DFT results

[HSE06 on r2SCAN geometries] Zn₂SnO₄ (P₄₁₂₂), with 25% of Sn replaced by W (3.1 × 10^21 cm^-3), neutral dopants on a regular lattice, r2SCAN cell of the dopant-free crystal, SOC off (remark: not checked against measurements): ε̄_d(min) − EV of the W d level in the conduction band, minority spin = 6.07 eV, onset of the minority-spin W d-derived conduction-band states above the VBM = 5.51 eV, top of the minority-spin W d-derived conduction-band states, measured from the valence band maximum = 6.77 eV, filling fraction of the minority-spin W d level resonant with the conduction band = 0.0 %, W weight of the minority-spin W d level in the CB = 65 %
[r2SCAN] W_Sn-doped Zn₂SnO₄ (P₄₁₂₂) at 6.25% Sn-site occupancy, 7.7×10²⁰ cm⁻³, neutral dopants on a regular lattice, r2SCAN cell of the dopant-free crystal, SOC off (remark: not checked against measurements; dopant states pin the Fermi level, so the carrier count is an estimate): ε̄_d(min) − EV of the W d level in the conduction band, minority spin = 3.59 eV, onset of the minority-spin W d-derived conduction-band states above the VBM = 3.37 eV, top of the minority-spin W d-derived conduction-band states, measured from the valence band maximum = 3.94 eV, filling fraction of the minority-spin W d level resonant with the conduction band = 0.0 %, W weight of the minority-spin W d level in the CB = 62 %